Simulation summary

According to r2SCAN meta-GGA, Al2In2BP5 (010) [Cm] (7.7 Å film) has an E_surf of 0.72 J/m^2.

At the DFT (PBEsol) level, the (111) surface of NiSi2 [Fm-3m] (6.2 Å film) shows a mean nearest-neighbour (NN) spacing of 2.305 Å, a film thickness t from the outermost nuclear positions of 4.387 Å and a minimum distance between any two atoms of 2.302 Å.

According to WC, Pd3PtGe4 [Pm] (remark: doubtful: it includes the strain energy of another functional's geometry) has a ΔH_mix relative to PtGe (Pnma) and PdGe (Pnma) of -7.663 meV/atom.

According to HSE06@PBE, wurtzite GaSb (10-10) (14.9 Å film) has an ionization potential (IP) of 4.67 eV. Measurements on GaSb (F-43m) find an ionisation energy of 4.76 eV.